DFT results

formula, space group, functional, min. optical phonon freq. at Γ (imag. as negative) [cm⁻¹]
La4Ru4Si3Ge, I4mm, hybrid DFT (HSE06), 89.59